Simulation summary

Formula, Space group, System, Functional, Remark, Result
PdPt₃S₈, "R-3m, #166", -, PBEsol+DMFT, -, highest long-lived on-site d-electron moment in the paramagnetic (PM) phase 0.000 μB; maximum equal-time d-shell moment 1.006 μB
Al₂GaPAs₂, "Imm2, #44", biaxially strained by -2% in the (100) plane, PET-OMat-S+D3(BJ) (machine-learned potential), -, "elastic strain energy 8.408 meV per atom; average in-plane normal stress (+ tensile, − compressive) -3.124 GPa"
SrBi2O4, C2/m, -3% biaxial strain in the (100) plane, BLYP+D3, -, hole eff. mass (directional harmonic avg.) 1.681 mₑ
Fe₃VZr₂, "R-3m, #166", 120-degree spin ordering, PBEsol, -, mean atomic volume 13.9 Å³ per atom
Sn2TiS2Se4, P3m1, -, PBEsol+DMFT, -, highest long-lived on-site d-electron moment in the paramagnetic (PM) phase 0.042 μB; maximum equal-time d-shell moment 1.444 μB
BiAgAu₄, "C2/m, #12", -, r2SCAN, -, theoretical density 15.56 g/cc; ⟨dNN⟩ 2.888 angstrom; a 4.982 angstrom; b-axis length 10.04 angstrom; c-axis length 4.843 angstrom; conventional unit-cell parameter β 103.3 deg
Hg₂Cd₃Se₃TeS, "Cm, #8", -, HSE06, -, computed Eg 0.70 eV
Pb2SrCaS4, P2/m, -, PET-MAD-S 1.6 (machine-learned potential), -, min. optical phonon freq. at Γ (imag. as negative) 41.73 1/cm
Al₉Cu₄Ir₂, "P-3m1, #164", -, r2SCAN, -, density of electronic states g(E) within roughly 0.4 eV on either side of the Fermi level 0.185 states/eV per atom
MnTcF6, Fm-3m, spins ferromagnetic, WC, doubtful: it includes the strain energy of another functional's geometry, E_form -2.28 eV atom⁻¹
Zr₂AlNaO₆, "Pmm2, #25", -, PBEsol, -, me* 0.49 mₑ
InCoMn₂, "F-43m, #216", -, PBEsol, doubtful, density of electronic states g(E) within roughly 0.2 eV on either side of the Fermi level 0.553 states/eV per atom; avg. Fermi velocity vF 1.745 10⁵ m/s; spin polarisation in the vicinity of the Fermi level 18.50 %; largest on-site spin moment 3.081 μB
MgIrF6, R-3, -, LDA, -, computed Eg 0.00 eV
Li₂TlCsBr₄, "I-42m, #121", -, PBEsol, -, polycrystalline shear modulus in the Voigt-Reuss-Hill approximation 6.40 GPa; polycrystalline Young's modulus (Hill) 16.85 GPa; Poisson's ratio (Voigt–Reuss–Hill average) 0.317; aggregate compressional wave velocity VP 2.360 km s⁻¹; polycrystalline transverse sound velocity 1.222 km s⁻¹
CdB₂C₈N₈, "P-3m1, #164", -, r2SCAN+D3(BJ), -, polycrystalline shear modulus in the Voigt-Reuss-Hill approximation 6.45 GPa; polycrystalline Young's modulus (Hill) 17.33 GPa; C11 32.31 GPa; C12 17.60 GPa; C13 9.26 GPa
TiPdPb, F-43m, -, r2SCAN, -, computed Eg 0.44 eV